Computed values

At the r2SCAN level, Ta14NbIr (Cmmm) shows a nearest-neighbour Ta–Ir distance of 2.79 Å, a nearest-neighbour Ta–Nb distance of 2.80 Å and a nearest-neighbour Ta–Ta distance of 2.83 Å. At the r²SCAN with spin–orbit coupling level, NbSeCl3 (P2/c) shows a spin-orbit-induced spin splitting in the valence band of 0.00 meV, a valence-band spin-splitting coefficient α of 0.00 eV Å, an energy separation of the spin-split conduction bands of 0.00 meV and a conduction-band spin-splitting coefficient α of 0.00 eV Å. According to r2SCAN, K2Y4Cu4Se9 (C2/m) has a mean atomic volume of 23.9 A^3/atom. According to r2SCAN, Hf2Se3 (P21/m) has a volume-specific absorption cross-section σ_abs/V of a small sphere in H₂O (400–700 nm) of 13 μm²/μm³ and a volume-specific absorption cross-section σ_abs/V of a small sphere in H₂O (700–1350 nm) of 9.5 μm²/μm³. At the r2SCAN level, Ti3TaRh4 (Pmma) shows a Ti 3d partial density of states at the Fermi level per eV per Ti atom of 1.13, a Ta 5d partial density of states at the Fermi level per eV per Ta atom of 0.87 and a Rh 4d partial density of states at the Fermi level per eV per Rh atom of 0.39. According to r2SCAN, Sc4Ru3Ir (I4/mmm) has a calculated energy band gap of 0.00 eV. At the r²SCAN shifted to the HSE06 gap level, Rb2Na2CmO4 (C2/m) shows an index of refraction at 22° to the a-axis for a wavelength of 589 nm of 1.78, a n(589 nm) at 17° from the b axis of 1.80 and an index of refraction at 589 nm for light polarized 60° from the c-axis of 2.03. At the r²SCAN shifted to the HSE06 gap level, AuInF6 (P41212) shows a direct-transition absorption onset at α = 1 × 10⁴ cm⁻¹ of 4.76 eV, a calculated absorption onset relative to the band gap of 0.12 eV, a direct-transition absorption onset at α = 10 × 10⁴ cm⁻¹ of 5.77 eV, a linear absorption coefficient (direct transitions, 589 nm) of 0.00 per μm and an ideal solar cell efficiency η (thickness L = 0.5 μm, direct absorption) of 0.0 %. At the r2SCAN level, SrLaNi2Sn4 (Amm2) shows an average Bader charge of Sr of 1.37 e, an average Bader charge of La of 1.49 e, an average Bader charge of Ni of -0.63 e and an average Bader charge of Sn of -0.40 e. At the r2SCAN level, Ca3Ni2Ga3 (Cmcm) shows an unscreened free-carrier plasma energy ħω_p of 3.43 eV, a smallest principal Drude plasma energy ħω_p of 1.54 eV, a lowest plasmon frequency of 12.56 eV, a quasi-static Q_LSPR (−ε_1/ε_2) at 633 nm of 0.37, a percentage of solar radiation absorbed by an opaque slab of 36 % and a visible light transmittance of a 10 nm film of 33 %. According to r2SCAN, BaGa2O4 (C2) has an average Bader charge of Ba of 1.65 e, an average Bader charge of Ga of 1.89 e and an average Bader charge of O of -1.36 e. At the r2SCAN level, Ni9Zn2Ga (P4/mmm) shows a Ni 3d partial density of states at the Fermi level per eV per Ni atom of 0.68, a Zn 3d partial density of states at the Fermi level per eV per Zn atom of 0.026, a Ga 4s partial density of states at the Fermi level per eV per Ga atom of 0.15 and a Ga 4p partial density of states at the Fermi level per eV per Ga atom of 0.15. According to r²SCAN+rVV10, Sr2SnSb2 (P4/mbm) has a wavelength at the reflectance minimum of 460 nm and a R at the reflectance dip of 38 %. According to r2SCAN, Hf3Ni20B6 (Fm-3m) has a real part of the dielectric function at 633 nm of -2.9 and an imaginary dielectric function ε_2(633 nm) of 23. According to r2SCAN, Be4H7Cl (Pmn21) has an energy above the ground-state hull of 29 meV atom⁻¹, a cohesive energy (E_coh) of 2.99 eV/atom and a mass per unit volume of 1.12 g/cm3. According to r²SCAN+rVV10, La4TeS3 (P63/mmc) has a calculated electronic band gap E_g with SOC included of 0.00 eV.